Crystal & System & Theory & Remark & Initial-state In 1s core-level binding energy shift relative to the In average in the defect-free film [eV] & In 1s BE shift (initial state only, same atom, defective minus pristine) [eV] \\
\hline
amorphous InGaZnO4 & In atom (bonded to 4 O and 1 H; to 4 O without the defect; 2.17 Å from the defect) at interstitial H (charge -1; as H on metal; nearest metals In at 1.8 Å, Zn at 2.0 Å, In at 2.2 Å, In at 2.7 Å and Zn at 2.8 Å) & r²SCAN & not checked against measurements; a learned potential made the glass; usually not the lowest form at this charge; without the cell's charged background, about 0.2 eV higher per unit of positive charge; with the core hole its sign may differ & 0.32 & -0.28 \\